Computed values

Task: estimate the HSE06 result for a C dangling bond (three Si back bonds) near the interface of SiO2 with the polar faces of 4H-SiC (0.8 Å into the 4H-SiC from interface 2, the C face, (000-1), of 4H-SiC against SiO2, total charge +1, reaction: among the atoms of C-H + H in a bond of the channel, a step that breaks C-H and Si-H and forms C-H and C-Si) (remark: one path at one site in one model; this method missed its lab check).
Answer: IS energy w.r.t. neutral DB + H2(g) + h⁺ at E_VBM(4H-SiC) -2.02 eV